DFT results

| Crystal | Space group | Case | Theory | Electron work function [eV] |
|---|---|---|---|---|
| orthorhombic perovskite VCaO3 | - | (100) facet | GGA-PBEsol | 3.9 |
| MoWTa | #42 | (010) facet | r²SCAN | 4.7 |